Calculated properties

| crystal | space group | system | experimental value | method | remark | result |
|---|---|---|---|---|---|---|
| Ag2O4P | Fddd, No. 70 | - | - | GGA-PBEsol | - | average DOS within approximately ±0.4 eV of the Fermi level 0.342 states/eV per atom |
| BMg2Pt6 | P4/mmm, No. 123 | neutral Pt on the Mg site, 36-atom supercell, referenced to the pure elements | - | r²SCAN | - | formation energy 3.17 eV |
| Ir2PdY3 | Cmmm, No. 65 | neutral Pd on the Y site (8-fold site), 24-atom supercell | - | r²SCAN | - | average outward displacement of the defect's nearest neighbors 0.181 angstrom; maximum host-atom displacement 0.338 angstrom |
| monoclinic tungsten diphosphide | - | neutral P on the W site, 36-site supercell, μ_P at the P-rich limit | - | HSE | doubtful: it includes the strain energy of another functional's geometry | formation energy 2.05 eV |
| ordered SnS1.2Se0.8 | P-3m1, No. 164 | neutral S vacancy defect (site 1 of 3), 45-atom supercell, referenced to the pure elements | - | rVV10 | - | formation energy 1.16 eV |
| CdSe3Te2Zn4 | Imm2, No. 44 | (010) slab, film 6.3 angstroms in thickness | - | GGA-PBEsol | - | mean distance to the closest neighbouring atom 2.481 angstrom; slab thickness between the outermost nuclei 4.737 angstrom; minimum distance between any two atoms 2.402 angstrom |
| Cd3S6Te2Zn5 | P3m1, No. 156 | P substituting for S (site 2 of 6), sublattice concentration 1/18 | - | DFT-LDA | doubtful: it includes the strain energy of another functional's geometry | substitution energy E_sub 2.03 eV |
| inverse Heusler AlCoFe2 | - | (110) slab, film 9.9 angstroms in thickness | - | HISS | doubtful: the cells may be in different spin or electronic states, so their differences needn't come from the stated change | WF 4.86 eV |
| NbPd3Zn2 | P4/mmm, No. 123 | Ti substituting for Nb, sublattice concentration 1/4 | - | HSE | - | average DOS within approximately ±0.4 eV of the Fermi level 0.326 states/eV per atom |
| AlCoMoTi3 | Amm2, No. 38 | - | - | optPBE-vdW | - | average DOS within approximately ±0.4 eV of the Fermi level 0.821 states/eV per atom; spin polarization near the Fermi level 6.05 %; largest atomic spin magnetic moment 0.849 Bohr magnetons |
| CSi8Sn | R3m, No. 160 | (11-20) slab, film 7.5 angstroms in thickness | - | DFT-LDA | - | WF 5.02 eV |
| ordered Mg0.75Hg0.25S | Cmmm, No. 65 | neutral Mg vacancy defect (site 2 of 2), 32-atom supercell | - | HSE | - | calculated width of the largest electronic gap close to E_F 1.631 eV; calculated HOMO-LUMO energy gap ΔE_HL 0.000 eV |
| HfTi5C3 | C2/m | - | - | HSEsol | - | average DOS within approximately ±0.4 eV of the Fermi level 0.431 states/eV per atom |
| AuC2Nb4Si | P-6m2, No. 187 | (11-20) slab, film 4.8 angstroms in thickness | - | GGA-PBEsol | - | specific surface energy 2.54 J/m2 |
| As2Ge2Sr | R-3m, No. 166 | two-dimensional structure, 1-layer | - | r²SCAN+rVV10 | - | calculated bandgap 0.96 eV |
| AsClTe | P63mc, No. 186 | two-dimensional structure, layer count 2 | - | DFT-LDA | - | calculated bandgap 0.33 eV |
| Nb5Ta6 | C2/m, No. 12 | (001) slab, film 12.4 angstroms in thickness | - | PET-OMAD-S (machine-learned potential) | - | specific surface energy 2.63 J/m2 |
| ClIRb | P-1, No. 2 | (100) slab, film 9.1 angstroms in thickness | - | GGA-PBEsol | - | electron affinity (EA) 3.38 eV |
| In8Sr | I4/mmm, No. 139 | (100) slab, film 19.6 angstroms in thickness | - | r²SCAN | doubtful: the cells may differ in a second way, such as a distortion that only some of them made, so their differences needn't come from the stated change | WF 3.94 eV |
| beta-indium monoselenide | P63/mmc, No. 194 | Co substituting for Se, Co doping level: 25% | - | DFT-LDA | doubtful | M_tot per cell 0.172 Bohr magnetons; largest atomic spin magnetic moment 0.184 Bohr magnetons |
| Ir3Ti4 | P-1, No. 2 | - | - | MACE-MPA-0 (machine-learned potential) | doubtful | frequency of the lowest Γ-point optical mode (negative values denote imaginary frequencies) 65.46 cm-1 |
| ScGe2TaO8 | I-4m2 | Cl substituting for O (site 1 of 2), 1 in 32 | - | HSE | - | cell length a 6.616 angstrom; c-axis length 6.239 angstrom; mean nearest-neighbor distance d_NN of the dopant site 2.415 angstrom; ΔV_atom/V_atom 2.153 % |
| Cu3GaMg2 | P63/mmc, No. 194 | Sn substituting for Ga, Sn doping level: 16.7% | - | r²SCAN | - | average DOS within approximately ±0.4 eV of the Fermi level 0.248 states/eV per atom |
| CrKLiO4 | I-4, No. 82 | - | - | GGA-PBEsol | doubtful | average electron effective mass 4.64 mₑ |
| CdMgTe5Zn3 | R3m, No. 160 | (11-20) slab, film 8.8 angstroms in thickness | - | AM05 | - | IP 5.34 eV |
| Nb6PtAl | Pm-3 | neutral Nb-on-Al antisite, 32-atom cell, from the pure elements | - | r²SCAN | - | formation energy 0.73 eV |
| Y2Pt | Pnma | Ni substituting for Pt, 1 in 8 | - | vdW-DF3-opt1 | - | average DOS within approximately ±0.4 eV of the Fermi level 0.940 states/eV per atom |
| LuCo3B2 | P6/mmm | Sc substituting for Lu, 1 in 6 | - | PET-OMat-S (machine-learned potential) | - | substitution energy E_sub -0.01 eV |
| orpiment (arsenic trisulfide) | - | Cd substituting for As (site 2 of 2), sublattice concentration 1/16 | undoped As2S3 (monoclinic, P21/c): band gap = 2.5 eV | HSE06+D3(BJ) | - | calculated width of the largest electronic gap close to E_F 1.277 eV; calculated HOMO-LUMO energy gap ΔE_HL 0.963 eV; M_tot per cell 1 Bohr magnetons; largest atomic spin magnetic moment 0.288 Bohr magnetons |
| MgS8Sr3Y3 | R-3m, No. 166 | neutral C interstitial, 30-atom supercell | - | r²SCAN | - | average DOS within approximately ±0.4 eV of the Fermi level 0.156 states/eV per atom |
| In2HfSiO7 | Cm | (010) surface, 13.2 Å film | - | HISS | - | IP 8.47 eV |
| Pt2Se8SnTa | Pm, No. 6 | - | - | PET-OMat-S (machine-learned potential) | doubtful: it includes the strain energy of another functional's geometry | enthalpy of formation -0.44 eV atom⁻¹ |